DFT results

- Cd3HgSe4 [Pm-3m]: vdW-DF-cx (remark: doubtful: the cell and its end members may not have kept one structure) formation energy referenced to the Fm-3m phases of CdSe and HgSe 3.027 meV per atom
- CdHg3Se4 [Pm-3m]: DFT (PBEsol) (remark: doubtful: the cell and its end members may not have kept one structure) formation energy referenced to the Fm-3m phases of CdSe and HgSe 2.502 meV per atom